DFT results

## amorphous Ta2O5 with 4.7 OH/nm², reaction O-AlMe(OiPr)* + H2O → O-Al(OH)(OiPr)* + CH4 (co-reactant's ligand exchange; following O-H* + AlMe2(OiPr) → O-AlMe(OiPr)* + CH4; the grafted Al is bonded to one O and one OH of the surface), in-plane supercell area 1.27 nm²
r2SCAN+rVV10 results
remark: one patch of a glass that a learned potential made
length of the newly formed Al-O bond in the product: 1.78 angstrom
length of the newly formed H-O bond in the product: 1.03 angstrom

## hydroxylated monoclinic ZrO2(-111) surface bearing 4.5 bridging OH per nm², reaction O-H* + AlMe2(OiPr) → O-AlMe(OiPr)* + CH4 (first ligand exchange), A_cell = 1.33 nm²
r2SCAN+rVV10 results
new Al-O bond length in the product: 1.74 angstrom